compound & case & functional & remark & result \\
\hline
fluorinated monoclinic HfO2(-111), with 18.3 F per nm² & surface Hf atom (bonded to 4 F and O, and to 2 O of the adsorbate; 0.3 Å above the adsorbate-free surface's top heavy atom) beside intact adsorbed Si(OEt)4, coverage 0.76 per nm² & r²SCAN on r²SCAN+rVV10 geometries & the surface is metastable, as it has a lower form; a bond of the surface opens & ground-state QTAIM charge of Hf 2.76 e; final-state Bader charge of Hf, including the core-hole charge 2.97 e \\
β-Si$_{3}$N$_{4}$ & Hf$_{\mathrm{Si}}$–Mg$_{\mathrm{Si}}$ center, charge 0, atom: Hf with 5 N at 1.87 to 2.86 Å, part of the defect & r2SCAN & - & Hf Bader charge q (ground state) 2.24 e \\